Relaxed structures from a DFT study of one impact of a neutral 25 eV Ar atom on hydroxylated monoclinic HfO2(-111), with 2.3 terminal OH, 2.3 bridging OH and 2.3 H2O per nm²; incident along the normal, aimed at a point 0.1 Å from the highest Hf atom, on a line that passes 1.78 Å from O 1.0 Å below the top and 0.10 Å from Hf 2.1 Å below the top

They can include metastable forms, forms that only their symmetry keeps from distorting, and reference structures, such as a clean host or a free molecule. Many lattices were held, and may come from another functional. Learned potentials proposed many of the starting structures, and made any amorphous part.

A slab after an impact (24 H, 48 Hf and 108 O atoms), relaxed in r2SCAN with the first 48 atoms held:
180
Lattice="11.8704 0 0 -4.9449 11.0328 0 0 0 28.5" pbc="T T F"
H 5.781 0.335 2.001
H 0.175 4.016 2.001
H 6.436 7.677 2
H 2.74 1.61 2.149
H 3.403 8.965 2.148
O 3.085 2.509 2.249
H 2.27 3.106 2.204
H 9.008 5.277 2.155
H 8.532 6.772 2.204
O 3.746 9.864 2.249
H 2.931 10.46 2.204
O -2.521 6.178 2.25
O 6.57 0.337 2.549
O 7.226 7.679 2.548
O 0.964 4.016 2.55
H 7.351 2.435 2.778
H 1.745 6.111 2.779
H -3.86 9.795 2.774
O 7.866 3.129 3.224
O 2.26 6.805 3.224
O -3.345 10.486 3.223
O 10.631 0.476 3.784
O 5.025 4.154 3.785
O -0.58 7.831 3.784
O 4.208 0.469 3.934
O -1.398 4.146 3.936
O 4.867 7.824 3.935
Hf 9.511 2.274 4.338
Hf 3.906 5.952 4.338
Hf -1.699 9.63 4.337
Hf 3.778 2.548 4.42
Hf -1.828 6.225 4.42
Hf 4.438 9.903 4.42
O 8.237 0.675 4.487
O 2.632 4.353 4.487
O -2.974 8.031 4.483
Hf 6.253 0.118 4.597
O 1.75 1.951 4.561
Hf 0.649 3.796 4.599
O 8.016 5.628 4.565
Hf 6.913 7.473 4.598
O 2.41 9.307 4.561
Hf 0.501 0.396 4.899
Hf 6.766 4.074 4.9
Hf 1.161 7.751 4.899
O 5.815 2.093 5.198
O 0.21 5.771 5.199
O 6.476 9.449 5.198
O -0.589 2.23 5.496
O 5.676 5.907 5.497
O 0.07 9.584 5.496
O 8.48 3.102 5.82
O 2.876 6.781 5.82
O -2.728 10.458 5.818
O 3.743 2.864 6.459
O -1.862 6.544 6.458
O 4.403 10.22 6.459
O 6.625 0.167 6.86
O 1.019 3.846 6.861
O 7.284 7.522 6.86
O 0.202 0.294 7.031
O 6.467 3.971 7.035
O 0.862 7.649 7.034
Hf 5.468 1.991 7.35
Hf -0.138 5.67 7.352
Hf 6.128 9.348 7.35
O 4.2 0.405 7.555
O -1.406 4.084 7.557
O 4.86 7.76 7.557
Hf -0.27 2.295 7.66
Hf 5.996 5.973 7.663
Hf 0.392 9.65 7.662
Hf 8.518 3.5 7.835
Hf 2.913 7.177 7.835
Hf -2.691 10.854 7.834
O 9.651 1.68 7.906
O 4.047 5.357 7.906
O -1.557 9.035 7.909
Hf 8.392 0.091 8.048
Hf 2.786 3.769 8.047
Hf -2.819 7.447 8.047
O 1.766 1.81 8.412
O 8.032 5.489 8.413
O 2.428 9.165 8.412
O 7.225 1.956 8.592
O 1.62 5.634 8.592
O -3.984 9.312 8.591
O 4.488 2.84 8.939
O -1.119 6.519 8.94
O 5.149 10.199 8.939
O -0.257 2.672 9.677
O 6.007 6.349 9.683
O 0.408 10.028 9.681
O 8.871 3.571 10.016
O 3.267 7.247 10.019
O -2.338 10.923 10.017
O 8.065 0.028 10.197
O 2.46 3.707 10.194
O -3.147 7.383 10.196
Hf 1.442 1.753 10.568
Hf 7.706 5.431 10.574
Hf 2.105 9.106 10.573
O 0.187 0.166 10.768
Hf 7.583 2.022 10.784
O 6.453 3.841 10.761
Hf 1.976 5.702 10.784
O 0.847 7.52 10.761
Hf -3.628 9.377 10.782
O 5.634 1.429 11.03
Hf 4.501 3.222 10.951
O 0.026 5.113 11.027
Hf -1.107 6.9 10.954
O 6.29 8.786 11.021
Hf 5.158 10.575 10.954
Hf -1.239 3.528 11.261
Hf 5.026 7.203 11.269
Hf -0.575 10.876 11.265
O 9.63 1.546 11.577
O 4.021 5.224 11.579
O -1.579 8.9 11.577
O 3.214 1.677 11.761
O -2.396 5.355 11.77
O 3.869 9.03 11.773
O 0.487 2.67 12.151
O 6.75 6.334 12.168
O 1.148 9.999 12.17
O 7.618 2.409 12.801
O 2.014 6.097 12.804
O -3.6 9.744 12.797
O 4.819 3.292 13.121
O -0.788 6.971 13.129
O 5.473 10.646 13.126
O 10.273 3.419 13.412
O 4.669 7.098 13.42
O -0.934 10.773 13.41
Hf 9.334 1.435 13.711
Hf 3.732 5.114 13.711
Hf -1.877 8.793 13.713
Hf 3.577 1.722 13.998
O 2.477 3.565 14.046
Hf -2.023 5.403 14.016
Hf 4.243 9.081 14.025
O 3.131 10.923 14.044
O 1.593 1.153 14.081
O -3.13 7.243 14.051
Hf 0.445 2.963 14.185
O 7.867 4.832 14.162
Hf 6.716 6.643 14.206
O 2.264 8.513 14.2
Hf 1.107 10.319 14.208
Hf 6.582 3.242 14.284
Hf 0.977 6.92 14.289
Hf -4.627 10.597 14.274
O 5.62 1.371 14.668
O 0.024 5.043 14.663
O 6.294 8.718 14.665
O 11.07 1.358 14.847
O 5.46 5.033 14.852
O -0.147 8.714 14.852
O 8.211 2.357 15.406
O 2.606 6.026 15.409
O -2.992 9.742 15.4
H -2.468 10.452 15.83
H 8.747 3.043 15.856
H 3.132 6.71 15.872
O 3.249 1.462 16.049
O -2.307 5.233 16.072
O 3.973 8.956 16.081
O 1.134 3.014 16.342
H 7.094 0.313 16.432
H 1.954 2.404 16.396
H 1.493 3.918 16.439
H 8.231 6.113 16.43
O 7.398 6.705 16.384
H 2.636 9.845 16.431
O 1.802 10.432 16.382
H 7.74 7.615 16.48
H 4.042 1.458 16.605
H -1.509 5.217 16.62
H 4.778 8.959 16.621
